{"formula": "gaseous Ir(hfac)(CO)2", "case": "name: dicarbonyl(hexafluoroacetylacetonato)iridium", "xc": "ωB97M-V without VV10//ωB97X-D3(BJ)", "remark": "not checked against measurements", "mean static electronic polarizability [Å³]": 21.0}
{"formula": "gaseous Co(allyl)(CO)2", "case": "name: (allyl)dicarbonylcobalt", "xc": "ωB97M-V without VV10//ωB97X-D3(BJ)", "remark": "not checked against measurements", "mean static electronic polarizability [Å³]": 14.1}